DFT results

Cr3Te4 in C2/m | BEEF-vdW (remark: doubtful: it includes the strain energy of another functional's geometry) | formation energy from the elements -0.16 eV/atom
Sc3GaAl4N8 in Cm | MS-B86bl (remark: doubtful: it includes the strain energy of another functional's geometry) | formation energy from the elements -1.21 eV/atom
ZnY₂Pd₃ in P4/mmm, no. 123 | OFR2 | formation energy from the elements -0.72 eV/atom
Cd₃Zn₃S₂Te₄ in P3m1, no. 156 | DFT (LDA) (remark: doubtful: it includes the strain energy of another functional's geometry) | formation energy from the elements -0.43 eV/atom
Co₃IrGe₄ in C2/m, no. 12 | SevenNet-0 (machine-learned potential) | formation energy from the elements -0.27 eV/atom
Cr₄Co₂CAs in P-3m1, no. 164 | DFT (r2SCAN) | formation energy from the elements 0.44 eV/atom
CaCuO₂ in Cmmm, no. 65 | hybrid DFT (HSE06) | formation energy from the elements -1.66 eV/atom
CoGaB₂O₆ in R-3, no. 148, FM ordering | SOGGA11 (remark: doubtful: it includes the strain energy of another functional's geometry) | formation energy from the elements -1.46 eV/atom